Calculations on H2 Se1 Zr1 [R3m, no. 160] (in the unit cell of ZrSH2) with HSEsol yield a theoretical smallest direct gap of 0.887 eV.
Calculations on TeBr3 [Cm] with HSE06+D3 yield a theoretical smallest direct gap of 2.933 eV.
Measurements on SnS2 (CdI2 type (C6), P-3m1) find a smallest direct gap of 2.88 eV (direct transition, optical absorption). With HSE06, we obtain for SnS2 (stannic sulfide) [Pnnm, no. 58] a theoretical smallest direct gap of 1.024 eV.
With PBEsol, we obtain for YAg2GaS4 [I-4] a theoretical smallest direct gap of 1.714 eV.
Calculations on Ca2 I6 Sn1 [C2/m, no. 12] with MS2 yield a theoretical smallest direct gap of 2.714 eV.
With GLLB-SC, we obtain for Cs3 S2 Se2 Ta1 [Fmm2, no. 42] (+2% isotropic strain within the (001) plane) a theoretical smallest direct gap of 4.442 eV.
With rVV10, we obtain for LuTiNO2 [I212121] (on the lattice of LaTiNO2) a theoretical smallest direct gap of 1.543 eV.
Calculations on Sr6SiGeO2 [Imm2] (at 0.5 GPa) with HSE06 yield a theoretical smallest direct gap of 0.595 eV.